Calculated properties

Compound; Symmetry; Method; Mean atomic volume [Å^3/atom]
HoNaO₂; R-3m; SevenNet-0 (machine-learned potential); 14.1
Al₂Au₂Sr; P4/nmm; r2SCAN+SOC; 21.1
BiAu₂Pt₂Ba₂AsSb₂; Pm; PBEsol; 24.3
Si6C5Sn; P3m1; GFN1-xTB (tight binding); 13.7